the gas-phase ion-pair formation e⁻ + LuO → Lu⁺ + O⁻ + e⁻
functional: PBE0-D3(BJ)//ωB97X-D3(BJ)
remark: not checked against measurements
thermodynamic energy threshold E_thr at 0 K: 10.89 eV

clean NiAl(110), I atom (in I3Ti; bonded to Ti; one of 2 alike) of reacted TiI4 (split into I3Ti (on Ni) and I (on Al and Ni)), coverage = 1.08/nm2
functional: RPBE ΔSCF on r2SCAN+rVV10 geometries
remark: not checked against measurements; other products may be lower
core-level I 3d5/2 binding-energy shift (relative to I bonded to Ti in gaseous titanium tetraiodide, after adding the adsorbate-free surface's work function): -1.84 eV

MeOH adsorbed on α-cristobalite SiO2(101) with 4.9 single silanols per nm², non-dissociative adsorption, θ = 0.61 nm⁻²
functional: r2SCAN+rVV10
Q_Bader(adsorbate), net: 0.03 e
vacuum energy level shift on adsorption: -0.36 eV

cubic indium sesquioxide, Ni replacing In, charge +1, on the In site with 6 O at 2.18 Å, atom: In with 6 O at 2.11 to 2.23 Å, 3.8 Å from the defect
functional: PBEsol ΔSCF on r2SCAN geometries
remark: such values missed their lab check, which had only other elements
In 3d binding energy shift with respect to the corresponding site in the pristine bulk: 0.32 eV
ΔE_B(In 3d) relative to the perfect-crystal In site average: 0.33 eV

wurtzite AlN with Sr on 12.5% of the cation sites and Ti on 12.5% of the cation sites, stress-free, one quasi-random Al36Sr6Ti6N48 cell
functional: r2SCAN+rVV10
mass density: 3.656 g/cm3
effective polar phonon frequency for E ⊥ c: 564 cm-1
effective polar phonon frequency (∥ c): 521 cm-1

Hf₀.₅Zr₀.₅O₂ (polar orthorhombic Pca2₁) doped with Y on 6.25% of the cation sublattice and charge-balanced by vacancies on 1.56% of O sites, biaxially strained (-3%) (001) film, one Hf₁₅Zr₁₅Y₂O₆₃ special quasi-random supercell, monodomain state, direction 1 the long axis and direction 3 the polar axis, with P measured from fluorite
functional: r2SCAN+rVV10
remark: not checked against measurements; functionals disagree widely
d33,f along the film normal: -1.55 pm/V

H_i defect in amorphous In-Ga-Zn oxide, cation ratio In:Ga:Zn = 1:3:2, q = -1, hydroxyl with O–Ga = 1.94 Å and O–Zn = 2.00 Å, next O at 2.81 Å from H
functional: r2SCAN
remark: a learned potential made the glass; this method's wavenumbers just missed their lab check
O-H stretching mode frequency (harmonic): 3700 cm-1
interatomic distance of the O–H bond: 0.969 angstrom
Bader charge on H: 0.58 e

gas-phase ion-pair formation e⁻ + GaCl(NEtMe) → GaCl⁻ + NEtMe⁺ (rearranged) + e⁻
functional: ωB97M-V//ωB97X-D3(BJ)
remark: not checked against measurements
thermodynamic energy threshold E_thr at 0 K: 5.76 eV

clean Mo(110), trichloro(cyclopentadienyl)hafnium adsorbed, A = 1.12 nm² per cell
functional: transition-state theory on rev-vdW-DF2//r2SCAN+rVV10
remark: this method missed its lab check on desorption; the adsorbed molecule has a nearly broken bond
Arrhenius activation energy for molecular desorption (250 °C): 2.81 eV
base-10 logarithm of the rate constant for desorption of the intact molecule in s⁻¹ at 150 °C: -15.0
base-10 logarithm of the rate constant for desorption of the intact molecule in s⁻¹ at 250 °C: -8.6
base-10 logarithm of the rate constant for desorption of the intact molecule in s⁻¹ at 350 °C: -4.2
base-10 logarithm of the rate constant for desorption of the intact molecule in s⁻¹ at 450 °C: -1.1

AlN(10-10), with one F on each top Al and one H on each top N, band of the antisymmetric Al-N stretch of NH bonded to three Al (mixed with the skeletal bend at NH bonded to three Al; skeletal bend at Al bonded to F and three N; 7 modes per cell), in-plane cell area of 0.9 nm²
functional: r2SCAN+rVV10
remark: not checked against measurements
IR intensity per cell from the dynamic dipole normal to the surface: 1.7 km/mol

polar orthorhombic (Pca21) ZrO₂ with Si on 6.25% of the cation sites, film constrained in plane to the (001) net of the polar phase, biaxially strained by -2%, own lowest-energy orientation, alloy modeled by one Zr₃₀Si₂O₆₄ SQS
functional: r2SCAN+rVV10
remark: not checked against measurements
shortest lattice parameter of the pseudocubic cell: 4.948 angstrom
b_pc (a_pc ≤ b_pc ≤ c_pc): 5.118 angstrom
max(a_pc, b_pc, c_pc): 5.200 angstrom

OH-terminated amorphous HfO₂ (6.7 OH nm⁻²), reaction [C6H6N]* + Ru(tmm)(CO)3 → [C6H6N]Ru(tmm)(CO)2* + CO (Ru(tmm)(CO)3 = tricarbonyl(trimethylenemethane)ruthenium) at a full inhibitor layer of aniline (bound by aniline + OH* → C6H6N* + H2O; 4.2 per nm²), A = 1.19 nm² per cell
functional: rev-vdW-DF2//r2SCAN+rVV10
remark: not checked against measurements; from a constrained structure, not a true saddle; one patch of a glass that a learned potential made
E_TS − E(separated reactants): 3.95 eV
barrier height measured from the adsorbed state: 4.38 eV